Q: What does r²SCANh give for B3InO6 (C2, No. 5) (remark: without LO-TO splitting)?
A: The ω_max(Γ) is 1545 1/cm.

Q: What does hybrid DFT (HSE06) give for Y2O3 (R-3c)?
A: The maximum directional lattice thermal conductivity κ_lat at T = 300 K (BTE with HSE06 force constants) is 13.00 W/(m·K).

Task: estimate the r²SCAN, with HSE06's ε∞ result for silver vanadium oxide (AgV2O6) (P-1, No. 2).
Answer: total (electronic + ionic) dielectric constant 19.5

Q: What does r²SCAN+rVV10 give for the (001) surface of TlTeF5 (Pnma)?
A: The specific surface energy is 0.24 J m⁻².

Task: estimate the DFT (r2SCAN) result for niobium molybdenum carbide (NbMo2C2) (R-3m, No. 166).
Answer: crystal density 8.55 g cm⁻³, energy relative to competing phases 66 meV/atom, cohesive energy per atom 6.86 eV per atom and electronic DOS g(EF) 0.48 per eV per atom

Q: What does derived from AMSET without the carriers' screening of phonons (r²SCAN's bands fitted to HSE06's, with spin-orbit coupling), and from the phonons' Boltzmann equation (r²SCAN) give for silver indium gallium selenide (Ag2InGaSe4) (I-4, No. 82)?
A: The maximum n-type thermoelectric figure of merit at 600 K (κL scaled from 300 K) is 0.635.

Task: estimate the r²SCAN, with a whole hole result for ClCoCu6O8 (Fm-3m, No. 225).
Answer: absorption cross-section at the first O K-edge peak with a full core hole 0.686 Mb

Task: estimate the DFT (r2SCAN) result for titanium copper oxide (Ti3CuO) (Cmcm, No. 63).
Answer: phonon-limited electrical resistivity at 300 K in the lowest-resistivity direction 47.16 micro-ohm cm

Q: What does r²SCAN+rVV10 give for Ga4NP3 (Amm2, No. 38)?
A: The bulk modulus is 101 GPa.

Q: What does DFT (r2SCAN) give for calcium lutetium oxide (CaLu2O4) (Pnma, No. 62)?
A: The r2SCAN phonon thermal conductivity in the a direction at 300 K from Boltzmann transport theory is 2.01 W/(m·K), the b-axis lattice thermal conductivity at 300 K from the Boltzmann transport equation with r2SCAN is 5.08 W/(m·K), the phonon thermal conductivity along the c axis at 300 K from r2SCAN Boltzmann transport calculations is 2.00 W/(m·K), the thermal-conductivity-weighted median phonon mean free path at 300 K from r2SCAN BTE calculations is 12.9 nm, the isotropic average of the lattice thermal conductivity tensor at 300 K without isotopic disorder (phonon Boltzmann equation, r2SCAN meta-GGA) is 3.04 W/(m·K) and the 4ph scattering rate Γ_4ph normalised by the total rate for heat-carrying modes at 300 K (BTE with r2SCAN force constants) is 14.5 %.

Task: estimate the DFT (r2SCAN) result for the (10-14) surface of vanadium molybdenum oxide (V3MoO6) (R32, No. 155).
Answer: work function φ 3.86 eV

Task: estimate the DFT (r2SCAN) result for Zr2Mo2C3 (C2/m).
Answer: bulk modulus 217 GPa

Q: What does hybrid DFT (HSE06) give for Ag2BeSe4Si (I-4, No. 82)?
A: The calculated direct band gap is 2.47 eV, the calculated E_gap with SO coupling is 2.42 eV, the crystal density is 5.27 g cm⁻³ and the energy relative to competing phases is 10 meV/atom.

Q: What does r²SCAN+U give for triclinic NiO6V2?
A: The lowest zone-center optical phonon frequency is 112 1/cm.

Q: What does r²SCAN+U give for zinc vanadium oxide (Zn3V2O8) (P-1, No. 2)?
A: The crystal density is 4.42 g cm⁻³ and the energy relative to competing phases is 24 meV/atom.
Experiment gives Zn3V2O8 (Cmce) a density of 5000 kg/m³.

Task: estimate the time-dependent r²SCAN result for Ba2YMoO6 (Fm-3m).
Answer: TDDFT principal electron energy-loss peak position 26.4 eV

Task: estimate the Boltzmann equation in the hybrid HSE06, with Sr's mass set to 300 result for strontium vanadium oxide (SrV4O9) (P4/n, No. 85) (temperature: 300, mass of: Sr, mass: 300.0).
Answer: average phonon linewidth-to-frequency ratio at 300 K from the HSE06 Boltzmann transport equation with the mass of one element altered 1.45 %, proportion of lattice thermal conductivity due to interband phonon tunnelling at 300 K (Boltzmann transport, HSE06, modified mass for one element) 8.88 %, four-phonon scattering fraction for heat-carrying phonons at 300 K (BTE, HSE06, one element's mass changed) 8.2 % and phonon mean free path at 50% cumulative lattice thermal conductivity at 300 K (BTE, HSE06, one element's mass changed) 36.7 nm

Q: What does r²SCAN, for the best-conducting or the mean polarisation give for the Lu-Co-Al compound Lu2CoAl3 (P6_3/mmc, No. 194) (remark: above a zero of ε1 at 0.43 eV that is too damped to count)?
A: The energy of the first plasmon for the polarisation of highest conductivity or averaged over polarisations is 15.85 eV.

Q: What does r²SCAN+rVV10 give for wurtzite CdTe?
A: The κL along the highest-κ direction at 300 K (r2SCAN, BTE) is 4.04 W/(m·K).

Q: What does r²SCAN+rVV10 give for the (010) surface of Ca3WO6 (P21/c)?
A: The ionization energy is 6.06 eV.

Q: What does r²SCAN+rVV10 give for Dy3Pd2In3 (Cmcm)?
A: The hyperbolic window width ΔE is 0.00 eV, the chroma is 6, the CIE 1976 lightness (L*) is 76.8, the a* is -1, the b* component in CIE L*a*b* color space is 6 and the lowest plasma energy Ep over electric-field directions is 2.40 eV.

Task: estimate the DFT (r2SCAN) result for CaFe2O4-type O4Sc2Sr.
Answer: crystal density 4.60 g cm⁻³, energy relative to competing phases -42 meV/atom and cohesive energy per atom 6.68 eV per atom
In the lab, it shows a density of 4.59 g/cm³.

Q: What does rev-vdW-DF2 give for the Ba-Rh-Pd compound Ba2RhPd (P6_3/mmc, No. 194)?
A: The atomic volume is 35.9 Å3/atom.

Task: estimate the r²SCAN with independent particles and HSE06's gap, where absorption reaches 1 per μm result for CsS2Sb (P2_1/c, No. 14) (remark: by direct transitions alone, 0.17 eV above the indirect gap).
Answer: absorption onset (α = 1 μm⁻¹) 2.84 eV